{"compound": "NiCu2O4", "space_group": "#70", "system": "Pd-on-Ni substitution, 1-in-4 replacement", "method": "r2SCAN", "lattice constant a [Å]": 7.770, "lattice constant b [Å]": 7.821, "lattice constant c [Å]": 9.986, "mean distance from the doped site to its 4 nearest neighbours [Å]": 2.025, "change in volume per atom [%]": 2.421}
{"compound": "Pt2Au3", "space_group": "#166", "system": "(10-11) slab, t_film = 4.9 Å", "method": "HSE06", "density of states within about 0.2 eV of the Fermi level [states/eV per atom]": 0.443}
{"compound": "Ge10SnSi3C2", "space_group": "#8", "method": "r2SCAN", "mean distance from Si to its nearest neighbour [Å]": 2.014, "mean distance from Sn to its nearest neighbour [Å]": 2.241}
{"compound": "HfRhGe", "space_group": "#157", "system": "neutral vacant Ge site (next to 3 Hf and 6 Rh), 27-atom supercell", "method": "PBEsol", "density of states within about 0.4 eV of the Fermi level [states/eV per atom]": 0.580}